amorphous In-Zn oxide (In:Zn = 5:1), In atom (bonded to 6 O; 2.56 Å from the defect) at interstitial H (charge -1; as a hydroxyl; nearest metals Zn at 2.4 Å, In at 2.6 Å, In at 2.6 Å, In at 2.7 Å and In at 2.9 Å); r2SCAN (remark: such values missed their lab check, which had only other elements; a learned potential made the glass; metals trap two of the electrons, and in HSE06 such forms are almost never as stable as charge +1; includes a lasting rearrangement of the glass); ¹¹⁵In nuclear quadrupole coupling constant (C_Q): 242 MHz; asymmetry parameter η of the electric field gradient tensor: 0.73
amorphous In-Zn mixed oxide with a molar In-to-Zn ratio of 2:1, In atom (bonded to 5 O; 3.67 Å from the defect) at interstitial H (charge +1; as a hydroxyl; nearest metals Zn at 2.4 Å, In at 2.6 Å, In at 2.8 Å, In at 2.9 Å and In at 3.0 Å); r2SCAN (remark: such values missed their lab check, which had only other elements; a learned potential made the glass; the structure isn't a minimum in HSE06); ¹¹⁵In nuclear quadrupole coupling constant (C_Q): -96 MHz; asymmetry parameter η of the electric field gradient tensor: 0.73
amorphous InGaZnO_x (In/Ga/Zn molar ratio 3/1/1), In atom (bonded to 5 O; 3.37 Å from the defect) at an O vacancy (charge +2; the missing O was bonded to 2 In and 1 Ga; nearest metals Ga at 1.7 Å, In at 2.1 Å, In at 2.3 Å, In at 3.2 Å and Ga at 3.3 Å); HSE06 on r²SCAN geometries (remark: such values missed their lab check, which had only other elements; a learned potential made the glass); ¹¹⁵In nuclear quadrupole coupling constant (C_Q): -191 MHz
amorphous InGaZnO_x (In/Ga/Zn molar ratio 1/2/1), In atom (with a share of the trapped electrons; neighbours O at 2.13, 2.19 and 2.25 Å; nearest metal Ga at 2.88 Å; 2.83 Å from the defect) at interstitial H (charge -1; as a hydroxyl; nearest metals Ga at 2.4 Å, Ga at 2.4 Å, In at 2.8 Å, Ga at 2.9 Å and Ga at 3.0 Å); r2SCAN (remark: such values missed their lab check, which had only other elements; a learned potential made the glass; it may ionize in a larger cell; metals trap two of the electrons, and in HSE06 such forms are almost never as stable as charge +1; includes a lasting rearrangement of the glass); ¹¹⁵In nuclear quadrupole coupling constant (C_Q): -361 MHz; asymmetry parameter η of the electric field gradient tensor: 0.18
amorphous InGaZnO_x (In/Ga/Zn molar ratio 3/2/1), In atom (bonded to 6 O; 3.73 Å from the defect) at an O vacancy (charge +2; the missing O was bonded to 1 In and 2 Ga; nearest metals In at 2.2 Å, Ga at 2.4 Å, Ga at 3.2 Å, In at 3.7 Å and Ga at 3.8 Å); HSE06 on r²SCAN geometries (remark: such values missed their lab check, which had only other elements; a learned potential made the glass); ¹¹⁵In nuclear quadrupole coupling constant (C_Q): 214 MHz
amorphous In-Ga oxide (In:Ga = 2:1), In atom (bonded to 6 O; 3.05 Å from the defect) at interstitial H (charge +1; as a hydroxyl; nearest metals Ga at 2.4 Å, In at 2.6 Å, Ga at 2.8 Å, Ga at 2.9 Å and In at 3.0 Å); r2SCAN (remark: such values missed their lab check, which had only other elements; a learned potential made the glass); ¹¹⁵In nuclear quadrupole coupling constant (C_Q): 225 MHz; asymmetry parameter η of the electric field gradient tensor: 0.03
amorphous In-Zn mixed oxide with a molar In-to-Zn ratio of 1:2, In atom (bonded to 5 O; 2.84 Å from the defect) at an O vacancy holding one H (charge +1; as H on metal; the missing O was bonded to 1 In and 3 Zn; nearest metals Zn at 1.7 Å, Zn at 2.0 Å, Zn at 2.3 Å, In at 2.8 Å and In at 3.1 Å); r2SCAN (remark: such values missed their lab check, which had only other elements; a learned potential made the glass; includes a lasting rearrangement of the glass); ¹¹⁵In nuclear quadrupole coupling constant (C_Q): -142 MHz; asymmetry parameter η of the electric field gradient tensor: 0.89
amorphous In-Ga mixed oxide with a molar In-to-Ga ratio of 1:2, In atom (bonded to 6 O at 2.03 to 2.52 Å), pristine, quenched model 7; LAK on r²SCAN geometries (remark: such values missed their lab check, which had only other elements; a learned potential made the glass); ¹¹⁵In nuclear quadrupole coupling constant (C_Q): -298 MHz